compound & case & theory & remark & O 1s binding energy shift in the initial-state approximation, relative to the O mean in the pristine film [eV] & initial-state O 1s core-level binding energy shift relative to the same atom in the defect-free structure [eV] \\
\hline
amorphous InGaZnO$_{4}$ with a low mass density of 5.24 g cm⁻³ & O atom (bonded to 2 In and 2 Zn; to 2 In and 1 Zn without the defect; 2.85 Å from the defect) at an O vacancy holding one H (charge -1; as H on metal; the missing O was bonded to 2 In and 2 Zn; nearest metals In at 1.5 Å, In at 2.1 Å, Zn at 2.5 Å, Zn at 2.6 Å and Ga at 3.9 Å) & r²SCAN & not checked against measurements; a learned potential made the glass; metals trap two of the electrons, and in HSE06 such forms are almost never as stable as charge +1; without the cell's charged background, about 0.2 eV higher per unit of positive charge; with the core hole its sign may differ & -0.15 & 0.61 \\